Simulation summary

The (110) surface plane of BaCd2 (Imma) (film thickness 4.4 Å) was studied in r²SCAN, where its work function φ equals 2.54 eV.

The (10-10) surface plane of ScPd4Ga2Al (R-3m) (film thickness 3.8 Å) was studied in rev-vdW-DF2, where its DOS within ~0.2 eV of EF equals 0.529 states/eV per atom.

Within HSE06, the (10-10) surface plane of La3Rh2CuIn3 (P-62m) (film thickness 19.5 Å) is found to have a DOS within ~0.2 eV of EF of 0.481 states/eV per atom.

A neutral Pt monovacancy (V_Pt) (next to 5 Se and 1 Te) in Pt4SSe4Te3 (Cm) (supercell size: 24 atoms) was studied in HSE06, where its DOS within ~0.4 eV of EF equals 0.216 states/eV per atom.

Within LAK, RuIr7 (Fm-3m) is found to have a DOS within ~0.4 eV of EF of 0.895 states/eV per atom.

Within r²SCAN, Li4Sc3InTe8 (C2/m) (remark: doubtful: the gap is so narrow that the bands may be inverted) is found to have a mh* (harmonic average over directions) of 0.333 m_0.

The (110) surface plane of In2GeSTe2 (I4mm) (film thickness 5.9 Å) was studied in r²SCAN, where its surface energy σ equals 0.12 J m⁻².

A Co dopant on a Ni site (Co_Ni) (next to 3 Ge and 3 Si) in Pt4Ni4Ge5Si3 (Cm) (1 out of 8) was studied in PBEsol, where its DOS within ~0.4 eV of EF equals 0.316 states/eV per atom.

MgScZr2 (Pmm2) was studied in PBEsol, where its transverse elastic wave velocity in the polycrystal equals 2.688 km/s and its Debye temperature derived from elastic moduli equals 316.3 K.

Zn2Se3O (Pn-3m) was studied in revTPSS (remark: doubtful: it includes the strain energy of another functional's geometry), where its mixing enthalpy with respect to Fm-3m ZnO2 and Fm-3m ZnSe2 equals 108.6 meV atom⁻¹.

Within HSE06, a Br dopant on a Cl site (Br_Cl) (3-fold site) in Y2NCl3 (Pbcn) (1 out of 12) is found to have a lattice parameter a of 12.91 angstrom, a lattice constant b of 6.715 angstrom, a lattice parameter c of 6.111 angstrom, an average nearest-neighbor distance at the 3-coordinate dopant site of 2.922 angstrom and a change in average atomic volume of 0.978 %.

Within r²SCAN, the (010) surface plane of Mg2PdAu6 (C2/m) (film thickness 3.9 Å) is found to have a work function φ of 4.64 eV.